At the r²SCAN-D4//ωB97X-D3(BJ) level, the gas-phase ion-pair formation e⁻ + Ir(CO)2(NO) → Ir(CO)(NO)⁻ + CO⁺ + e⁻ (remark: not checked against measurements) shows a minimum energy thermochemically required for the reaction at 0 K of 14.02 eV.
At the HSE06 hybrid DFT level, F on O's site next to interstitial F in monoclinic HfO2 (space group P21/c) (in its lowest form at each charge) (remark: not checked against measurements) shows a lowest eigenvalue of the elastic dipole tensor in charge state 0 (positive for lattice expansion) of -2.2 eV, a second-largest principal component of the elastic dipole tensor for charge state 0 (positive if the defect expands the lattice) of 2.4 eV and a largest eigenvalue of the defect force-dipole tensor at charge 0 (positive when the defect expands the lattice) of 5.0 eV.
According to transition-state theory on rev-vdW-DF2//r²SCAN+rVV10, the reaction RuCpEt(CO)2 → Ru(C5H5)Et(CO)* + CO* (RuCpEt(CO)2 = dicarbonyl(cyclopentadienyl)(ethyl)ruthenium) at a full inhibitor layer of butanethiol (bound by BuSH → C4H9S* + ½ H2; 5.7 per nm²), less one molecule per cell, on bare ruthenium(0001) (surface cell area 1.57 nm², p = 10 Pa) (remark: not checked against measurements; from a constrained structure, not a true saddle; the inhibitors move aside, over an unknown barrier; the product can fall back, so it assumes a further step that takes 1 s; the top may be a constrained point on the way into the layer; with estimated vibrations) has a lg(r_net / s⁻¹) per site, competing pathways excluded, T = 150 °C of -15.7, a lg(r_net / s⁻¹) per site, competing pathways excluded, T = 250 °C of -13.2 and a lg(r_net / s⁻¹) per site, competing pathways excluded, T = 350 °C of -12.3.
At the HSE06 ΔSCF on r²SCAN+rVV10 geometries level, a C atom (bonded to H and 2 C; one of 5 alike) of intact adsorbed PhSH on dried amorphous SiO2 surface with strained, exposed Si and a free OH density of 1.4 nm⁻² (surface coverage 0.69 nm⁻²) (remark: not checked against measurements; one small patch, and a learned potential made the glass; the surface is metastable, as it has a lower form) shows a core-level C 1s binding-energy shift (relative to C bonded to H and 2 C in gaseous PhSH, 1.39 and 1.39 Å from its heavy neighbours) of 0.40 eV.
According to rev-vdW-DF2, AlH2(CH3)(ads) → AlH(CH3)(ads) + H(ads) on CoAl(110) with mixed Al/Co termination (remark: this method puts whole depositions too far uphill) has a ΔEr (each adsorbed species calculated separately) of -0.17 eV.
According to r²SCAN on HSE06 geometries, a substitutional nitrogen impurity at the oxygen site in InGaZnO4 (space group P2/m) (Ga and Zn ordered in rows, charge +1, spin 1, on the O site with 2 Ga and 2 Zn at a mean 1.99 Å, about Cs symmetry, nucleus: O with 1 Zn at 1.97 Å and 3 In at 2.17 to 2.18 Å, 2.84 Å from the atom with the most spin, mean of 2 alike) (remark: this charge is never the stable one) has an electric quadrupole interaction constant eQV_zz/h of O-17 of -1.29 MHz and a Voronoi spin population of the atom of 0.089 electrons.
According to transition-state theory on rev-vdW-DF2//r²SCAN+rVV10, the reaction BuSH → C4H9S* + H* (by C-H scission; BuSH = butanethiol) on bare iridium(111) (surface cell area 1.02 nm², p = 10 Pa) (remark: this method missed its lab check on sticking probabilities; assumes that the H is carried off; with estimated vibrations) has a lg(r_net / s⁻¹) per site, competing pathways excluded, T = 150 °C of 4.4, a lg(r_net / s⁻¹) per site, competing pathways excluded, T = 250 °C of 4.4, a lg(r_net / s⁻¹) per site, competing pathways excluded, T = 350 °C of 4.3 and a lg(r_net / s⁻¹) per site, competing pathways excluded, T = 450 °C of 4.3.
At the r2SCAN meta-GGA level, an In atom (neighbours O at 2.09, 2.09, 2.10, 2.15 and 2.33 Å; nearest metal Zn at 3.11 Å; 4.37 Å from the defect) at an O vacancy (charge +1; the missing O was bonded to 4 In; nearest metals In at 1.9 Å, In at 2.0 Å, In at 2.5 Å, Zn at 2.9 Å and In at 3.0 Å) in amorphous InZnO_x (In/Zn = 1/2) (remark: not checked against measurements; a learned potential made the glass; it may ionize in a larger cell; this method's Ga and In couplings were 30 to 70% too small in two measured radicals; the isotropic part lacks core polarization; this form is never the stable one in HSE06) shows an isotropic ¹¹⁵In HFCC of 38.8 MHz, an A_min(¹¹⁵In) (hyperfine principal value of smallest magnitude) of 38.1 MHz, an intermediate-magnitude principal value of the ¹¹⁵In hyperfine tensor of 38.3 MHz and a largest-magnitude eigenvalue of the In-115 hyperfine matrix of 39.8 MHz.
At the r2SCAN meta-GGA level, As on Si's site in beta-Si3N4 (space group P63/m) (in its lowest form at each charge) (remark: not checked against measurements) shows a lowest diagonal component of the elastic dipole tensor in its principal axes, for charge state +1 and a Fermi level at the valence band edge (positive if it swells the crystal) of 3.3 eV, an intermediate principal component of the defect elastic dipole in charge state +1, Fermi energy at the valence-band maximum, positive for a defect that expands the host of 4.1 eV and a P_max(q = +1, EF = E_VBM), largest eigenvalue of the elastic dipole tensor (positive = expansion) of 4.9 eV.
According to RPBE + a wind-force scattering model, the migration of a lattice Co atom into a neighboring V_Co site in CoSi2 (space group Fm-3m) (hop length 3.76 Å, hop vector (0, 0.5, 0.5) in units of the lattice vectors a, b, c) (remark: the same calculation in r2SCAN missed its lab check; its sign is often wrong in transition metals; the jump passes through an intermediate minimum) has a wind effective charge–resistivity product K for current along the hop direction (negative if the atom is pushed with the electrons) of -535 μΩ cm.
According to RPBE, S at the Σ = 9 (114)[1-10] symmetric tilt grain boundary in fcc Cu (solute coverage 0.92 atoms/nm²) (remark: the same calculation in r2SCAN missed its lab check; a lower structure may exist) has a solute segregation energy from its most stable site in bulk Cu to the most favourable segregation site (negative for exothermic segregation) of -0.41 eV.
At the ωB97M-V//ωB97X-D3(BJ) level, the electron-impact fragmentation of RuF(CO)4 gas into the anion RuF(CO)3⁻ and the cation CO⁺ (remark: not checked against measurements) shows a minimum energy thermochemically required for the reaction at 0 K of 12.64 eV.
According to ωB97M-V//ωB97X-D3(BJ), the ionizing collision of an electron with a free BrF5 molecule producing BrF4 + F⁺ + 2e (remark: not checked against measurements) has a minimum energy thermochemically required for the reaction at 0 K of 19.83 eV.
According to ωB97X-D3(BJ), gaseous MoOBr2 has an electric dipole moment of 0.15 D.
According to PBEsol on HSE06 geometries, a chromium substitutional in c-Si (charge -1, spin 3/2, about C3v symmetry, nucleus: Si with 3 Si at 2.32 Å and 1 Cr at 2.43 Å, 2.43 Å from the atom with the most spin) has a Voronoi spin population of the atom of -0.017 electrons.
According to ωB97M-V//ωB97X-D3(BJ), gaseous Ni(PF3)3 (name: tris(trifluorophosphine)nickel) (remark: not checked against measurements; the double hybrid and the other functionals disagree) has a vertical ionization energy of 8.66 eV and an adiabatic ionization energy of 7.77 eV.
According to r2SCAN meta-GGA, N at the Σ5 (310)[001] symmetric tilt grain boundary in fcc Rh (one solute atom per 0.91 nm²) (remark: not checked against measurements) has an E_seg^FS of an interstitial solute from bulk Rh, solute kept at its as-cleaved position (negative = bound) of -2.40 eV.
At the DFT (PBEsol) level, W-site Cu at the symmetric tilt grain boundary with (103) boundary plane and [010] tilt axis in C11b WSi2 (1.00 nm² per solute atom) (remark: not checked against measurements) shows a Rice-Wang change in work of separation per solute atom, solute at its most stable site on either fracture surface (negative if embrittling) of -2.21 eV.
According to ωB97M-V//PBE0-D3(BJ), the gas-phase reaction NbPhF4 → NbF4 + Ph (remark: not checked against measurements) has a BDE at 298 K of 270.9 kJ/mol, a Gibbs free energy change of the reaction at 298 K and 1 bar of 215 kJ/mol, a Gibbs free energy change of the reaction at 500 K and 1 bar of 175 kJ/mol and a Gibbs free energy change of the reaction at 700 K and 1 bar of 135 kJ/mol.
According to ωB97M-V//ωB97X-D3(BJ), gaseous Mo(CO)4(NH3) (name: amminetetracarbonylmolybdenum) has a C 2p component of the MO hosting the attached electron after geometry relaxation of the anion of 41 %, a Mo 4d component of the MO hosting the attached electron after geometry relaxation of the anion of 23 %, an O 2p component of the MO hosting the attached electron after geometry relaxation of the anion of 15 %, a Mo 5s component of the MO hosting the attached electron after geometry relaxation of the anion of 6 %, a C 2s component of the MO hosting the attached electron after geometry relaxation of the anion of 4 % and an excess-electron orbital weight outside the occupied free-atom shells (relaxed anion) of 10 %.
At the vdW-DF2 level, SiMe3(NHSiMe3) adsorbed on bare NiSi(010), in the setting Pnma, whose b is the shortest axis (molecularly adsorbed at 0.44 per nm²) (remark: not checked against measurements; the thin slab distorts; the surface is metastable, as it has a lower form; at best metastable, as a reacted form is lower in r2SCAN+rVV10) shows an adsorption energy E_ads (negative = exothermic) of -0.55 eV.
According to ωB97M-V//ωB97X-D3(BJ), the gas-phase dissociative electron attachment e⁻ + PhNMe2 → C8H10N⁻ (SMILES [CH2]N(C)c1ccccc1) + H (parent molecule: N,N-dimethylaniline) (remark: not checked against measurements) has a minimum energy thermochemically required for the reaction at 0 K of 3.57 eV.
According to HSE06 hybrid DFT, a Si dangling bond (backed by three Si, a centre of the Pb family) near the interface of Si(001)/Si2N2O system (0.8 Å into the Si from interface 1, total charge +1, reaction: among the atoms of Si-H + H in a bond of the channel, a step that breaks Si-H and forms Si-Si and H-H) (remark: one path at one site in one model; the H2 is bound to the site; this method missed its lab check) has an energy change of the reaction (products minus reactants) of 0.57 eV.
At the r²SCAN+rVV10 level, an isolated Cu adatom on H-terminated Ge(100)-(2×1) (one H per dimer atom) (remark: this method missed its lab check on metal adatoms; may depend on the cell and k-mesh; one such structure, met by chance) shows an adsorption energy from the free atom, once it has entered or rearranged the surface of -1.966 eV.
According to HSE06 hybrid DFT, indium substituting for boron next to an adsorbed hydrogen atom in suspended monolayer h-BN (remark: such values missed their lab check) has an E(+1/0) - E_VBM of -0.17 eV, a vacuum-referenced (+1/0) charge transition level of -6.73 eV, an acceptor ionization energy (0/-1) of 2.97 eV and a vacuum-referenced (0/-1) charge transition level of -3.60 eV.
At the DFT (PBEsol) level, antipolar orthorhombic (Pbca) Hf0.5Zr0.5O2 with Al on 6.25% of the cation sites and compensating vacancies on 1.56% of the O sites (clamped to the polar phase's (111) plane at +1% biaxial strain, in its own lowest orientation, one quasi-random Hf15Zr15Al2O63 cell) (remark: not checked against measurements) shows a min(apc, bpc, cpc) of 5.011 Å, an intermediate pseudo-cubic cell parameter of 5.068 Å and a longest pseudocubic lattice constant of 5.230 Å.
At the a mean-field microkinetic model on optB88-vdW//rev-vdW-DF2 (worse than guessing on published processes) level, thermal ALD of CuAl2 on Al-terminated θ-CuAl2(001) from Cu(hfac)(vtms), then Al(CH3)2Cl, then H2 (doses: 10 Pa for 2 s then 100 Pa for 10 s then 100 Pa for 10 s, with 5 s purges, hfac: hexafluoroacetylacetonate, vtms: vinyltrimethylsilane, SiC5H12) (remark: this model missed its lab check; the model has no sink for the precursor's carbon, so any that stays limits growth; saturation is unsure, as dense layers rebuild the surface; no growth of CuAl2, with solid Al2O3 favoured; that may be false, as this functional puts deposition too far uphill; not yet steady) shows a net areal density of Al atoms added per cycle at 100 °C of -0.027 atoms/nm² and a net areal density of Cu atoms added per cycle at 100 °C of 0.00 atoms/nm².
According to DLPNO-CCSD(T)/CBS//B3LYP-D4 plus ωB97M-V/SMD solvation, the aqueous cleavage of the Si-Si bond of Si(SiH3)(NH2)(OH)-SiH3 (a cluster model of silicon with nitrogen) by water (associative pathway in pure water, 3 extra explicit H2O) (remark: this method missed its lab check) has a maximum Gibbs energy rise from the reactants or any minimum to a later transition state at 25 °C of 83.1 kJ/mol and a log10 of the reaction rate per bond in 1/s from the Eyring equation for pure water at 25 °C of -1.8.
According to ωB97M-V//ωB97X-D3(BJ), the gas-phase dissociative electron attachment e⁻ + SiMe2(NCO) → SiMe2 + NCO⁻ (remark: not checked against measurements) has a minimum energy thermochemically required for the reaction at 0 K of 0.46 eV.
According to HSE06 hybrid DFT, interstitial H near the interface of amorphous Al2O3 on amorphous In3GaZn2O8 (0.5 Å into the amorphous In3GaZn2O8 from interface 1, bonded to 1 O at charge +1, bonded to 1 Ga + 1 Zn at charge -1) (remark: one site in one model; one charge is only metastable; this method missed its lab check; includes rebonding) has a mass-weighted displacement ΔQ between charge states +1 and 0 of 5.0 amu^½ Å.
At the LAK on r²SCAN geometries level, Sb-doped 4H-SiC (P6₃mc, 0.781% of Si sites substituted, 3.8×10²⁰ cm⁻³) (neutral dopants periodically arranged on hexagonal sites (4 C neighbors, symmetry 3m), undoped lattice constants from r2SCAN, SOC omitted) (remark: not checked against measurements; another form is close in energy, and other methods may prefer it) shows a doped-to-undoped band velocity ratio at the Fermi surface, corrected for supercell band folding of 1.02, a spectral weight of the band crossing EF after unfolding of 88 %, a Sb band character at EF of 4.9 % and a band weight on replaced host atom (undoped, at FS) of 0.6 %.
According to TASK on r²SCAN geometries, heavily doped InGaZnO4 (R3m) in which 1.4×10²¹ zirconium atoms per cm³ replace 11.1% of the gallium atoms (crystal with separate Ga and Zn layers, neutral dopants in a periodic supercell, undoped r2SCAN lattice parameters, without SOC) (remark: not checked against measurements) has a penetration of the Fermi level into the conduction band of 1.210 eV.